Simulation summary

- monoclinic Bi3 Sb1 Se1 Te5 [#8], +2% biaxial strain parallel to (100): GFN1-xTB (tight binding) strain energy 4.298 meV/atom, average in-plane stress (σxx + σyy)/2 (tensile > 0) 1.163 GPa
- tetragonal Fe2 La1 O6 Sr1 [#123]: DFT (PBEsol) lattice parameter a 3.802 angstrom, unit cell dimension c 7.620 angstrom, density 6.544 g cm⁻³, mean distance to the closest neighbouring atom 2.051 angstrom, shortest La–neighbor distance in the first coordination shell 2.642 angstrom, maximum distance from La to its first-shell neighbors 2.689 angstrom